First-principles data

Formula; Method; Remark; std. dev. over sites of the occupied H KS level, charge -1 [eV]
H interstitial in amorphous In-Sn-O (In:Sn = 5:1); DFT-HSE06; "a learned potential made the glass; probably too shallow; leaves out levels buried in the valence band"; 0.22
H interstitial in amorphous In-Nb-O (In:Nb = 5:1); HISS; "a learned potential made the glass; leaves out levels buried in the valence band"; 0.13
H interstitial in amorphous In-Y-O (In:Y = 5:1); HISS; "a learned potential made the glass; leaves out levels buried in the valence band"; 0.17
H interstitial in amorphous Ga-Sn-O (Ga:Sn = 1:1); HSE06 (relaxed in HSE06); "a learned potential made the glass; probably too shallow; leaves out levels buried in the valence band"; 0.25